Simulation summary

At the vdW-DF level, Pt1 Se6 Sn1 Ti1 in P-31m, trigonal (remark: doubtful: it includes the strain energy of another functional's geometry) shows a relative energy E_rel (reference: P312 ordering) of -30.26 meV atom⁻¹.

According to HSE06, Te6 Ti1 W1 Zr1 in P-31c, trigonal (remark: doubtful: it includes the strain energy of another functional's geometry) has a relative energy E_rel (reference: P312 ordering) of -1.150 meV atom⁻¹.

At the r2SCAN+rVV10 level, RbCaSbBr6 in P-31c (remark: doubtful: it includes the strain energy of another functional's geometry) shows a relative energy E_rel (reference: P312 ordering) of -0.249 meV atom⁻¹.

According to LDA, CuPdAu7 in P-31c (remark: doubtful: it includes the strain energy of another functional's geometry) has a relative energy E_rel (reference: P312 ordering) of 2.477 meV atom⁻¹.

At the MS0 level, CdGeTeO6 in P-31c (remark: doubtful: it includes the strain energy of another functional's geometry) shows a relative energy E_rel (reference: P312 ordering) of -0.566 meV atom⁻¹.

At the r2SCAN+rVV10 level, Bi1 Cs1 Ge1 I6 in P-31m, trigonal (remark: doubtful: it includes the strain energy of another functional's geometry) shows a relative energy E_rel (reference: P312 ordering) of 51.50 meV atom⁻¹.

At the HSE06 level, HfSnPtS6 in P-31c (remark: doubtful: it includes the strain energy of another functional's geometry) shows a relative energy E_rel (reference: P312 ordering) of -1.615 meV atom⁻¹.

According to LDA, Na2TeF6 in P-31m (P-31m order with 33% unlike pairs) has a relative energy E_rel (reference: P312 ordering) of 330.5 meV atom⁻¹.